DFT results

With r2SCAN, we obtain for cubic Au7PS6 (P213) (remark: no self-trapped carrier was found) a self-trapping energy for holes of 0.00 eV.

With r2SCAN, we obtain for Cd8Se7S (F-43m) (remark: no self-trapped carrier was found) a self-trapping energy for holes of 0.00 eV.

With r2SCAN, we obtain for orthorhombic AlS (Pnnm) (remark: no self-trapped carrier was found) a self-trapping energy for holes of 0.00 eV.

With r2SCAN, we obtain for orthorhombic BaZn2O3 (Cmc21) a self-trapping energy for holes of 0.06 eV, a position of the hole polaron level relative to the valence band edge of 0.86 eV and an O-centered hole polaron level depth of 0.00 eV.

Calculations on monoclinic Zn2TeS (Cm) with r2SCAN (remark: no self-trapped carrier was found) yield a self-trapping energy for holes of 0.00 eV.

With r2SCAN, we obtain for rhombohedral Mg3TeO6 (R-3) a self-trapping energy for holes of 0.797 eV and a position of the hole polaron level relative to the valence band edge of 2.17 eV.

With r2SCAN+rVV10, we obtain for rhombohedral CdGa4P4S (R3m) (remark: no self-trapped carrier was found) a self-trapping energy for holes of 0.00 eV.

With r2SCAN, we obtain for HfSnO4 (P2/c) a self-trapping energy for holes of 0.69 eV and a position of the hole polaron level relative to the valence band edge of 1.89 eV.

Calculations on MgZn7O8 (P3m1) with r2SCAN (remark: no self-trapped carrier was found) yield a self-trapping energy for holes of 0.00 eV.

With r2SCAN, we obtain for orthorhombic Pb3O4 (Pbam) (remark: no self-trapped carrier was found) a self-trapping energy for holes of 0.00 eV.

With r2SCAN, we obtain for orthorhombic Ba2Ta2O7 (Imma) a self-trapping energy for holes of 0.544 eV and a position of the hole polaron level relative to the valence band edge of 1.82 eV.

Calculations on rhombohedral HgCd2O3 (R-3m) with r2SCAN (remark: no self-trapped carrier was found) yield a self-trapping energy for holes of 0.00 eV.

Calculations on tetragonal CuIn3Sb2Te2 (P-4m2) with r2SCAN+rVV10 (remark: no self-trapped carrier was found) yield a self-trapping energy for holes of 0.00 eV.

With r2SCAN, we obtain for BeZnGe2As4 (I-4) (remark: no self-trapped carrier was found) a self-trapping energy for holes of 0.00 eV.

Calculations on rhombohedral CdGa4Sb4S (R3m) with r2SCAN (remark: no self-trapped carrier was found) yield a self-trapping energy for holes of 0.00 eV.

With r2SCAN, we obtain for tetragonal MgHgZn2S4 (I-42m) (remark: no self-trapped carrier was found) a self-trapping energy for holes of 0.00 eV.